DFT results

tetragonal TiRu2NiAlSi (space group I4mm) by BEEF-vdW (remark: doubtful: it includes the strain energy of another functional's geometry) → energy of mixing from TiRu2NiAl2 and TiRu2NiSi2 in the P4mm structure -24.59 meV/atom